Computed values

Calculations on Al5 Co6 Ti1 (Cmmm) with MACE-MPA-0 (machine-learned potential) (remark: without LO-TO splitting) yield a highest optical phonon frequency at Γ of 377 cm-1. With r²SCAN, we obtain for the H2 Hf2 Pd1(101) surface (I4/mmm) (9.2 Å film) a density of states N(E) averaged over approximately E$_F$ ± 0.2 eV of 0.594 states/eV per atom. Calculations on the (100) surface of Al5P3Sb2 (Imm2) (6.1 Å film) with HSE yield an average nearest-neighbor distance of 2.407 Å, a vertical distance between the film's topmost and bottommost nuclei of 4.770 Å and a separation of the closest pair of atoms of 2.321 Å. With r²SCAN, we obtain for the point defect $\mathrm{Zn_{In}}$ in Au2 In1 Sb1 (Pm) (1 in 8) a density of states N(E) averaged over approximately E$_F$ ± 0.4 eV of 0.384 states/eV per atom. Calculations on the pyrite palladium pernitride(001) surface (Pa$\bar{3}$) (9.7 Å film) with mBEEF yield an electron work function of 4.35 eV. With MACE-MPA-0 (machine-learned potential), we obtain for As1 Nd1 O1 Zn1 (P4/nmm) an enthalpy of formation of -1.87 eV atom⁻¹. Calculations on the neutral point defect $\mathrm{Va_{Co}}$ (site 2 of 2) in C2 Co3 O10 Se2 (C2/m) (34-atom cell) with r²SCAN yield a cell spin magnetic moment of 17 Bohr magnetons and a largest atomic spin magnetic moment of 2.930 Bohr magnetons. Calculations on the point defect $\mathrm{Ga_{Nb}}$ (12-fold site) in B2 Nb3 (P4/mbm) (1 in 18) with GGA-PBEsol yield a ΔE$_{sub}$ of 0.65 eV.